| Formula | Case | Functional | Remark | Log10 of the reverse rate per second (at 125 °C) | Log10 of the reverse rate per second (at 400 °C) |
|---|---|---|---|---|---|
| Si_2O≡Si dangling bond near the interface in Si(001)/SiO2/HfO2 | 0.5 Å into the Si from interface 4, the lower (001) face of Si against SiO2, total charge +1, reaction: Si-F → bare Si + F in a nearby bond | r²SCAN + transition-state theory with a kT/h prefactor | one path at one site in one model; not checked against measurements | 0.9 | 6.0 |